Computed values

PBE+D3(BJ) gives aluminum gallium nitride (Al3GaN4) [Pm-3m, No. 221] (remark: doubtful: it includes the strain energy of another functional's geometry) a mixing energy relative to AlN and GaN in the Fm-3m structure of 38.60 meV/atom. HSE06 predicts that aluminum gallium nitride (AlGa3N4) [Pm-3m, No. 221] (remark: doubtful: it includes the strain energy of another functional's geometry) has a mixing energy relative to AlN and GaN in the Fm-3m structure of 26.68 meV/atom.